First-principles data

* amorphous HfO₂ surface at a coverage of 6.7 OH per nm², F atom (bonded to Ta; one of 3 alike) of intact adsorbed TaF5, θ = 0.84 nm⁻²: PBEsol ΔSCF on r2SCAN+rVV10 geometries (remark: not checked against measurements; one small patch, and a learned potential made the glass) core-level F 1s binding-energy shift (relative to F bonded to Ta in gaseous TaF5, a mean over 5 such atoms) -3.38 eV